Computed values

With PET-OMat-S (machine-learned potential), we obtain for YScInN₃ (space group P3m1) (strained +1.2% in shear between [112̄0] and [0001]) a lowest optical phonon at the zone centre (negative if imaginary) of 96.08 cm⁻¹.
With MACE-MPA-0 (machine-learned potential), we obtain for CaCeCoO₄ (space group Aem2) a lowest optical phonon at the zone centre (negative if imaginary) of -100.5 cm⁻¹.
With EAM (force field), we obtain for hcp Au (space group P63/mmc) a lowest optical phonon at the zone centre (negative if imaginary) of 52.63 cm⁻¹.
Calculations on PbCdSe₂ (space group R3m) with SevenNet-l3i5 (machine-learned potential) yield a lowest optical phonon at the zone centre (negative if imaginary) of 18.08 cm⁻¹.
With PET-OMAD-S (machine-learned potential), we obtain for Zn₄SSe₂Te (space group C2/m) a lowest optical phonon at the zone centre (negative if imaginary) of -39.94 cm⁻¹.
With PET-MAD-S 1.6 (machine-learned potential), we obtain for NbVWS₈ (space group Cm) a lowest optical phonon at the zone centre (negative if imaginary) of -107.6 cm⁻¹.
Calculations on silver(I) metaphosphate (space group R3m) with DFT-PBE yield a lowest optical phonon at the zone centre (negative if imaginary) of -119.2 cm⁻¹, a mean electronic relative permittivity of 3.152 and a long-wavelength refractive index (mean over directions) of 1.776.
With RPBE, we obtain for gallium(III) arsenide (uniaxial [110] strain of +2%) a lowest optical phonon at the zone centre (negative if imaginary) of 241.2 cm⁻¹.